First-principles data

ordered NaZnP$_{0.5}$As$_{0.5}$ in #187 by r²SCAN (remark: doubtful: two programs disagree under PBEsol) → directionally averaged lattice thermal conductivity κ$_L$ at 300 K 2.561 W/m·K, 300 K lattice thermal conductivity (LTC) transverse to the c axis 3.509 W/m·K, isotropic average of the lattice thermal conductivity tensor at 300 K in the absence of isotopic disorder 2.590 W/m·K
β-NaFeO2-type MgSiN$_2$, +0.75% isotropic strain within the (100) plane by r²SCAN → energy relative to the unstrained structure 1.369 meV/atom, avg. in-plane stress (+ = tension) 2.742 GPa